Computed values

Compound; Space group; Case; Theory; Remark; Result
MgHgF4; Cmmm; +1.6% biaxial strain in the (100) plane; DFT-PBE; -; "ΔE vs. the undeformed cell 3.763 meV per atom; average in-plane stress (tensile positive) 2.949 GPa"
Cd3SeTe2; No. 21; -4.5% biaxial strain parallel to (100), zero out-of-plane strain; DFT (r2SCAN); -; "ΔE vs. the undeformed cell 49.97 meV per atom; average in-plane stress (tensile positive) -6.407 GPa"
AlNbO4; No. 44; (001) in-plane biaxial strain of +2%; DFT-PBE; -; "ΔE vs. the undeformed cell 4.532 meV per atom; average in-plane stress (tensile positive) 2.172 GPa"
Ga3AlO6; R3; +3.6% uniaxial strain along [11-20]; SevenNet-l3i5 (machine-learned potential); -; "ΔE vs. the undeformed cell 10.48 meV per atom; stress along the uniaxial loading direction (positive for tension) 9.582 GPa"
ordered In0.25Ga0.75N; No. 186; under +3.38% shear between [1-100] and [0001]; GFN1-xTB (tight binding); -; "ΔE vs. the undeformed cell 1.736 meV per atom; shear stress 1.190 GPa"
ordered Ge0.5Si0.5O2; No. 109; +1% biaxial strain parallel to (001), zero out-of-plane strain; DFT-PBEsol; doubtful; ΔE vs. the undeformed cell 2.351 meV per atom
W2MoGeSi5; No. 8; (001) in-plane biaxial strain of +1%; PET-OMAD-S (machine-learned potential); -; "ΔE vs. the undeformed cell 4.296 meV per atom; average in-plane stress (tensile positive) 4.921 GPa"
FeSi-type MnSi; -; +3% biaxial strain parallel to (111), zero out-of-plane strain; PET-OMat-S (machine-learned potential); -; "ΔE vs. the undeformed cell 23.42 meV per atom; average in-plane stress (tensile positive) 9.983 GPa"
Bi2Te3; R-3m; -0.75% biaxial strain in the (0001) plane; DFT (LDA); -; "ΔE vs. the undeformed cell 0.820 meV per atom; average in-plane stress (tensile positive) -0.542 GPa"
Ba2BiTaO6; R-3; -2% biaxial strain in the (0001) plane; DFT-PBE; doubtful; ΔE vs. the undeformed cell 8.975 meV per atom
Ge3Si11; No. 160; uniaxially strained by +1% along [0001]; Tersoff (force field); -; "ΔE vs. the undeformed cell 1.042 meV per atom; stress along the uniaxial loading direction (positive for tension) 1.625 GPa"
ordered Hg0.25Zn0.75S0.75Se0.25; No. 156; uniaxially strained by +2% along [1-100]; MACE-MPA-0 (machine-learned potential); -; "ΔE vs. the undeformed cell 1.832 meV per atom; stress along the uniaxial loading direction (positive for tension) 1.305 GPa"